Simulation summary

Calculations on the reaction Rh* + 3 HCOOH(g) → Rh(HCOO)3(g) + 1.5 H2(g) at the added Rh atom (originally bonded to 3 Rh) on Rh(111) with an adatom (A = 1.55 nm² per surface cell) with RPBE//r2SCAN+rVV10 (remark: not checked against measurements; its electronic state is in doubt; r2SCAN+rVV10's magnetism here may be an artefact) yield an overall reaction energy per atom removed of 1.07 eV.
Calculations on amorphous MgSiO3 with one added Ru atom (charge state 0, averaged over the lowest-energy site in each cell) with DFT (r2SCAN) (remark: this method missed its lab check; a learned potential made the glass) yield a NN distance around Ru of 2.02 Å.
Calculations on the fourth transition state in the aqueous cleavage of the Si-O bond of SiF2-O in the ring SiF2O(SiH2O)3 (a cluster model of SiO2) by HF (3 further explicit waters, etchant at 1 mol/L, associative path; at this point: Si-O breaks) with ωB97M-V/SMD//B3LYP-D4 yield a Wiberg index of the scissile Si–O bond to the leaving group of 0.04, a net atomic charge of the silicon centre from intrinsic atomic orbitals of 2.02 e and a net atomic charge of the leaving O from IAO population analysis of -0.91 e.
With RPBE on r2SCAN geometries, we obtain for Cu dissolved in WN (tungsten mononitride) (Pm-3m, cubic) (chemical potentials bounded by the elemental phases or spontaneous vacancy formation, competing compounds not considered) (remark: not checked against measurements; this route is in doubt) an equilibrium activation energy for diffusion by the interstitial mechanism, relative to its most stable site (W-rich limit) of 4.04 eV and an equilibrium activation energy for diffusion by the interstitial mechanism, relative to its most stable site (N-rich limit) of 4.04 eV.
With LAK on r2SCAN geometries, we obtain for ZnO (P63mc) with Sc on 2.78% of the Zn sites (1.2×10²¹ cm⁻³) (periodic array of neutral dopants, at the undoped r2SCAN lattice, no spin-orbit coupling) (remark: not checked against measurements) a valence-band shift ΔEv relative to the undoped crystal, aligned at the host cores of -0.027 eV, a spectral weight retained by the valence band edge of 89 %, a Sc-projected weight of the valence-band edge of 0.1 %, an energy shift of the bottom of the conduction band on doping, with the cores of the host atoms lined up of 0.024 eV, a conduction-band-edge spectral weight after doping of 99 % and a Sc character of the CBM of 1.1 %.
With DFT (LDA), we obtain for Sr-doped polar orthorhombic ZrO2 (Pca2₁) with Sr on 3.12% of cation sites and charge-compensating vacancies on 1.56% of O sites ((111) thin film, in-plane biaxial strain -2%, one Zr31SrO63 quasirandom supercell, homogeneous ferroelectric switching along the polar/spacer layer-exchange path) (remark: the same calculation in r2SCAN+rVV10 missed its lab check; real films switch at far lower fields) an Ec,int from the path's maximum slope, forward direction of 9.6 MV/cm and an Ec (intrinsic, max. path slope, backward) of 7.1 MV/cm.
With HISS, we obtain for a •Si≡Si_2O centre near the interface of Si(001)/SiO2/La:HfO2 (0.5 Å into the Si from interface 1, the upper (001) face of Si against SiO2, total charge 0, reaction: Si• + H2 → Si-H + H) (remark: one path at one site in one model; the released atom ends up bonded, not free; may include a change elsewhere in the stack; the same calculation in HSE06 missed its lab check) an activation energy of the forward reaction of 0.92 eV.
With rev-vdW-DF2, we obtain for the elementary step TiCl* → Ti* + Cl* on the Al-terminated (110) surface of γ-phase TiAl a stretched Ti-Cl bond length in the TS geometry (bond breaking) of 3.87 Å, a magnitude of the imaginary frequency at the transition state in the rigid-slab approximation of 44 cm-1, a q_Bader(ads) at the TS of -0.31 e and a zero-point energy correction to the forward activation energy of -0.01 eV.
With RPBE, we obtain for Ir3 cluster on Co(0001) (unreacted on the surface) (remark: the same calculation in r2SCAN+rVV10 missed its lab check; the heaped form may be barely stable, or a saddle) an energy of the heaped or upright form less the flat-lying form of 1.58 eV.
Calculations on NiAl (CsCl prototype), Σ5 (310)[001] symmetric tilt GB, Co on Al site (0.78 nm² per solute atom) with RPBE (remark: not checked against measurements) yield a Rice-Wang change in cleavage work per impurity atom (negative when embrittling), impurity left in place on cleavage of 0.50 eV.
With DFT (r2SCAN), we obtain for F-doped ZnO (P63mc, 6.25% of O sites substituted, 2.6×10²¹ cm⁻³) (neutral dopants in a periodic supercell, undoped r2SCAN lattice parameters, without SOC) (remark: not checked against measurements) an electron–dopant scattering potential (rms matrix element × cell volume) for states 0.60 Å⁻¹ apart and 1.05 eV from the band edge of 32 eV Å³.
Calculations on the band of the symmetric N-H stretch of weakly hydrogen-bonded NH2 bonded to Si (4 modes per cell) at the reacting site before the step N-MoF5* + N2H4 → N-MoF4(NHNH2)* + HF (earlier: MoF6 binds at N-H and loses F as HF; one surface proton had also moved) on β-Si3N4(0001) with 6.0 NH2 and 6.0 NH per nm² (1.5 nm² cell) with DFT-PBEsol (remark: not checked against measurements) yield an IR band intensity per simulation cell (electric field along the surface normal) of 19 km/mol.
Calculations on C_i in α-alumina (net spin moment: 1 μB for charge -1, 0 μB for charge -2) with hybrid DFT (HSE06) (remark: such energies were too low in their lab check) yield a vertical PL energy, conduction band electron captured by the defect at q = -1 of 0.65 eV, a vertical photoionisation energy for electron release from charge state -2 of 4.33 eV, a vertical emission energy for radiative hole capture at charge state -2 of 3.79 eV and a vertical valence-band-to-defect transition energy, initial charge -1 of 7.46 eV.
Calculations on an O vacancy in amorphous In-Ga-Zn oxide (In:Ga:Zn = 1:1:2) (162-atom sample no. 5, Fermi level at the conduction band minimum, against ½O2) with DFT (r2SCAN) (remark: a learned potential made the glass; not checked against measurements) yield a combined formation (lowest) and long-range migration energy, E_f + Eb, in the +2 charge state of 3.82 eV.
With scalar-relativistic r2SCAN, we obtain for a two-atom system of uncharged Cu and Zr in free space (lowest electronic state identified) a ΔE from the lowest to the next-lowest electronic configuration found at R = 2.2 Å of 0.02 eV.
Calculations on migration of the sulfur interstitial in NiSi (nickel monosilicide) (Pnma, orthorhombic) (at rest S takes a site of Ni and pushes that atom out, in the slowest direction, along [100]) with PBEsol + harmonic transition-state theory on rescaled r2SCAN geometries and vibrations (remark: not checked against measurements; the small cell strains the saddle, raising its energy; the barrier within one plane is at rougher settings; one saddle of the network is mostly a move of host atoms, with an assumed prefactor; an unconverged hop may be higher; a lower path may have been missed; most of the impurity would be trapped at vacancies, so a measured diffusivity would be lower) yield a log₁₀ D (D in m²/s) at 100 °C of -27.3, a log₁₀ D (D in m²/s) at 400 °C of -18.1, a log₁₀ D (D in m²/s) at 800 °C of -13.9, a diffusion activation energy Q (from the slope of the Arrhenius plot at 400 °C) of 1.52 eV and a log10 of the diffusion pre-exponential factor D0 (m²/s) at 400 °C of -6.8.
With DD-PBE0 + transition-state theory with r2SCAN prefactors, we obtain for interstitial H in amorphous In-Ga-Zn oxide (In:Ga:Zn = 1:3:2) (168-atom sample no. 8) (remark: a learned potential made the glass; the activation energy is too high, to judge by measurements) a log10 of the defect diffusion coefficient in cm²/s at 100 °C, with the Fermi level at the CBM and trapping at charge -1 of -29.3, a log10 of the defect diffusion coefficient in cm²/s at 200 °C, with the Fermi level at the CBM and trapping at charge -1 of -23.3, a log10 of the defect diffusion coefficient in cm²/s at 300 °C, with the Fermi level at the CBM and trapping at charge -1 of -19.4 and a log10 of the defect diffusion coefficient in cm²/s at 400 °C, with the Fermi level at the CBM and trapping at charge -1 of -16.7.
With r2SCAN+rVV10, we obtain for an O atom (in C10H12HfLaO3; bonded to H and Hf; accepting an H bond from O) of the adsorbed product of the step Hf-O-H* + LaCp3 → Hf-O-La(C5H5)2* + CpH (earlier: HfCl4 binds at O-H and loses Cl as HCl, then H2O replaces the grafted group's Cl with OH, releasing HCl (three times)) on α-cristobalite SiO2(101) with 4.9 single silanols per nm² (coverage 0.61 per nm²) (remark: the product may have lower forms) a bonded O–H distance of 0.96 Å, a bonded O–Hf distance of 1.99 Å, an acceptor···H separation in the H bond accepted from O–H of 1.86 Å and a Δz above the uppermost heavy atom of the adsorbate-free surface of 1.5 Å.
With CCSD(T)//ωB97X-D3(BJ), we obtain for dissociative electron ionisation of an isolated CF3CH2CH3 molecule giving neutral CH3CH2CF2, F⁺ and 2 outgoing electrons (parent molecule: 1,1,1-trifluoropropane) a 0 K thermochemical threshold energy of 22.79 eV.
With RPBE, we obtain for a single Mo adatom on the W_0.75Mg_0.25 top layer of W(110) (remark: not checked against measurements; the added element's arrangement is assumed) a lowest-barrier direction's hop activation energy of 2.139 eV and an activation energy for adatom exchange with a surface atom of 2.173 eV.
With ωB97M-V//ωB97X-D3(BJ), we obtain for the gas-phase dissociation PO(OMe)⁺ → PO⁺ + OCH3 (remark: not checked against measurements) a ΔE_diss(0 K) of 2.10 eV.
Calculations on the gas-phase dissociative electron attachment e⁻ + ScCl2(NHMe) → ScCl(NHMe)⁻ + Cl with B2GP-PLYP-D3(BJ)//ωB97X-D3(BJ) (remark: not checked against measurements) yield a 0 K thermochemical threshold energy of 4.40 eV.
With r2SCAN+rVV10//rev-vdW-DF2, we obtain for I2 on Si-terminated TaSi2(10-12) (remark: the same calculation in rev-vdW-DF2 missed its lab check) an adsorption energy (negative values indicate binding) of -0.73 eV and a formation energy relative to HI(g) and H2(g) of -0.63 eV.
Calculations on the gas-phase reaction HN(CH3)2 + SiCl(OSiH3)3 → HCl + Si(OSiH3)3(N(CH3)2) (second reactant: a molecular model of a chloride; surface modeled: silica) with r2SCAN-D4//ωB97X-D3(BJ) (remark: not checked against measurements) yield a H(TS) − ΣH(isolated starting reactants) at 298 K for step 1 of 2 on the singlet path of 0.5 kJ mol⁻¹.